Formula & Symmetry & Case & Functional & Remark & Result & experiment \\
\hline
MoIr2Al & P4/mmm & - & r²SCAN & - & ρ 14.90 g cm⁻³; avg. NN distance rNN 2.624 Å; a-axis lattice constant 2.844 Å; c lattice constant 6.989 Å; mean Ir-site bond distance (CN = 14) 2.835 Å & - \\
CsKHfF6 & P312 & - & r²SCAN & - & ρ 3.718 g cm⁻³; avg. NN distance rNN 2.191 Å; a-axis lattice constant 6.430 Å & - \\
ZrRhBi & F-43m & +2% biaxial strain in the (001) plane & r²SCAN & - & ρ 9.954 g cm⁻³; avg. NN distance rNN 2.796 Å; shortest Rh nearest-neighbour distance 2.796 Å; d_max from Rh to its first coordination shell 2.796 Å; strain component in the direction normal to (001) -1.663 % & - \\
BaSr3Bi2O & Immm & - & HSE & - & ρ 5.934 g cm⁻³; avg. NN distance rNN 2.922 Å; a-axis lattice constant 5.077 Å; lattice parameter b 5.157 Å; c lattice constant 17.83 Å; mean nearest-neighbor distance dNN(Ba) 2.579 Å & - \\
TiNiCuAl & F-43m & -1% biaxial strain in the (001) plane & r²SCAN & - & ρ 6.388 g cm⁻³; avg. NN distance rNN 2.553 Å; shortest Cu nearest-neighbour distance 2.553 Å; d_max from Cu to its first coordination shell 2.553 Å; strain component in the direction normal to (001) 1.367 % & - \\
ordered CaZn2STe0.5Se1.5 & C2 & - & r²SCAN & - & ρ 4.062 g cm⁻³; avg. NN distance rNN 2.503 Å; a-axis lattice constant 5.885 Å; lattice parameter b 18.20 Å; c lattice constant 5.883 Å; conventional unit-cell parameter β 90.74 deg & - \\
ordered SnS1.5Te0.25Se0.25 & Pm & - & r2SCAN+D3(BJ) & - & ρ 4.858 g cm⁻³; avg. NN distance rNN 2.611 Å; a-axis lattice constant 6.453 Å; lattice parameter b 3.743 Å; c lattice constant 12.37 Å; conventional unit-cell parameter β 90.01 deg & - \\
Ti3PtSe8 & P-3m1 & - & r2SCAN+D3(BJ) & - & ρ 6.135 g cm⁻³; avg. NN distance rNN 2.540 Å; a-axis lattice constant 3.588 Å; c lattice constant 23.55 Å; mean Ti-site bond distance (CN = 6) 2.558 Å & - \\
BaLaH5 & C2/c & - & HSE & - & ρ 4.120 g cm⁻³; avg. NN distance rNN 2.429 Å; a-axis lattice constant 4.407 Å; lattice parameter b 16.72 Å; c lattice constant 6.156 Å; conventional unit-cell parameter β 91.91 deg & - \\
BaSr5SPo3Te2 & Cm & - & HSE & - & ρ 5.438 g cm⁻³; avg. NN distance rNN 3.284 Å; a-axis lattice constant 20.74 Å; lattice parameter b 4.736 Å; c lattice constant 9.521 Å; conventional unit-cell parameter β 103.4 deg & - \\
NaInSe2 & P-6m2 & - & GGA-PBEsol & - & ρ 4.789 g cm⁻³; avg. NN distance rNN 2.851 Å; a-axis lattice constant 4.413 Å; c lattice constant 6.080 Å; mean In-site bond distance (CN = 6) 3.049 Å & - \\
Al2TeSe4 & I4/m & - & r²SCAN & - & ρ 4.381 g cm⁻³; avg. NN distance rNN 2.475 Å; a-axis lattice constant 7.693 Å; c lattice constant 6.372 Å; mean Se–neighbor distance (3 nearest neighbors) 2.556 Å; mean Te–neighbor distance (3 nearest neighbors) 2.841 Å & - \\
K2ZnO2 & I4/mmm & - & r²SCAN & - & ρ 2.905 g cm⁻³; avg. NN distance rNN 2.119 Å; a-axis lattice constant 3.891 Å; c lattice constant 13.26 Å; mean K-site bond distance (CN = 5) 2.764 Å & K2ZnO2 (orthorhombic, Ibam): density 3.36 g/cm³ \\
ordered AgZnInSe1.5S1.5 & P1 & - & r²SCAN & - & ρ 5.157 g cm⁻³; avg. NN distance rNN 2.426 Å; a-axis lattice constant 7.089 Å; lattice parameter b 7.135 Å; c lattice constant 7.140 Å; mean S–neighbor distance (4 nearest neighbors) 2.445 Å & - \\
Ba4PTe2I & I4/mmm & - & r²SCAN & - & ρ 4.700 g cm⁻³; avg. NN distance rNN 3.342 Å; a-axis lattice constant 6.949 Å; c lattice constant 14.08 Å; mean P-site bond distance (CN = 6) 3.351 Å & - \\
zinc-blende LuN & - & - & r²SCAN & - & ρ 9.447 g cm⁻³; avg. NN distance rNN 2.210 Å; a-axis lattice constant 5.103 Å; mean Lu-site bond distance (CN = 4) 2.210 Å & LuN (NaCl type, Fm-3m): density 11.59 g/cm³ \\
Cu2ZnCl4 & P-42m & - & r²SCAN & - & ρ 3.696 g cm⁻³; avg. NN distance rNN 2.294 Å; a-axis lattice constant 5.352 Å; c lattice constant 5.243 Å; mean Cl–neighbor distance (3 nearest neighbors) 2.307 Å & - \\
SrAlGaS4 & I222 & - & HSE & - & ρ 3.117 g cm⁻³; avg. NN distance rNN 2.393 Å; a-axis lattice constant 5.935 Å; lattice parameter b 7.457 Å; c lattice constant 7.524 Å; mean Al–neighbor distance (4 nearest neighbors) 2.260 Å & - \\
AgZnBiO4 & I-4 & - & r²SCAN & - & ρ 6.466 g cm⁻³; avg. NN distance rNN 2.005 Å; a-axis lattice constant 5.459 Å; c lattice constant 7.689 Å; mean Bi-site bond distance (CN = 4) 2.030 Å & - \\
Pb2Sn2Se2TeS & Cm & - & r²SCAN & - & ρ 6.858 g cm⁻³; avg. NN distance rNN 2.905 Å; a-axis lattice constant 14.65 Å; lattice parameter b 4.337 Å; c lattice constant 7.483 Å; conventional unit-cell parameter β 99.17 deg & - \\
Au2Al2SeS3 & P1 & - & HSE & - & ρ 6.606 g cm⁻³; avg. NN distance rNN 2.361 Å; a-axis lattice constant 3.610 Å; lattice parameter b 6.221 Å; c lattice constant 7.030 Å; mean S–neighbor distance (4 nearest neighbors) 2.406 Å & - \\
PbTe & P63/mmc & - & GGA-PBEsol & - & ρ 8.189 g cm⁻³; avg. NN distance rNN 3.242 Å; a-axis lattice constant 4.467 Å; c lattice constant 7.856 Å; mean Pb-site bond distance (CN = 8) 3.413 Å & PbTe (cubic, Fm-3m): density 8219 kg/m³, or 8.219 g/cm³ (300 K) \\
cubic double perovskite Ba2ZnWO6 & - & +3.6% biaxial strain in the (110) plane & HSE & - & ρ 7.336 g cm⁻³; avg. NN distance rNN 2.129 Å; shortest O nearest-neighbour distance 1.929 Å; d_max from O to its first coordination shell 2.275 Å; strain component in the direction normal to (110) -2.351 % & - \\
Rb2TeBr5Cl & I4 & - & r²SCAN & - & ρ 3.865 g cm⁻³; avg. NN distance rNN 2.889 Å; a-axis lattice constant 7.619 Å; c lattice constant 10.86 Å; mean nearest-neighbor distance dNN(Br) 2.715 Å; mean nearest-neighbor distance dNN(Cl) 2.562 Å & - \\
K2SrO2 & P-3m1 & - & GGA-PBEsol & doubtful & ρ 2.942 g cm⁻³; c lattice constant 8.987 Å & - \\
ScHf4Cu & P4/mmm & - & r²SCAN & - & ρ 10.81 g cm⁻³; avg. NN distance rNN 2.954 Å; a-axis lattice constant 3.124 Å; c lattice constant 12.95 Å; mean first-shell distance at the Hf site 3.118 Å & - \\
NbWRhCu & Pmm2 & - & r²SCAN & - & ρ 12.55 g cm⁻³; avg. NN distance rNN 2.714 Å; a-axis lattice constant 2.733 Å; lattice parameter b 4.448 Å; c lattice constant 4.825 Å; mean Rh-site bond distance (CN = 12) 2.744 Å & - \\
MgCdZnTeO6 & R3 & - & r²SCAN & - & ρ 6.267 g cm⁻³; avg. NN distance rNN 1.982 Å; a-axis lattice constant 5.279 Å; c lattice constant 14.02 Å; mean Te-site bond distance (CN = 6) 1.935 Å & - \\
Ag3C3N3Te2S & Cm & - & HSE & - & ρ 3.422 g cm⁻³; avg. NN distance rNN 1.624 Å; a-axis lattice constant 8.022 Å; lattice parameter b 13.96 Å; c lattice constant 6.545 Å; conventional unit-cell parameter β 114.1 deg & - \\
AuIn3Sb2Te2 & P-4m2 & - & r²SCAN & - & ρ 6.285 g cm⁻³; avg. NN distance rNN 2.797 Å; a-axis lattice constant 4.609 Å; c lattice constant 12.94 Å; mean Au-site bond distance (CN = 4) 2.744 Å & - \\
HfZr5Ga3N3 & Cm & - & r²SCAN & - & ρ 7.649 g cm⁻³; avg. NN distance rNN 2.413 Å; a-axis lattice constant 5.612 Å; lattice parameter b 9.720 Å; c lattice constant 7.295 Å; conventional unit-cell parameter β 104.9 deg & - \\
YPd2Ag4 & I4/mmm & - & r²SCAN & - & ρ 9.512 g cm⁻³; avg. NN distance rNN 2.746 Å; a-axis lattice constant 6.896 Å; c lattice constant 5.383 Å; mean Y-site bond distance (CN = 4) 2.952 Å & - \\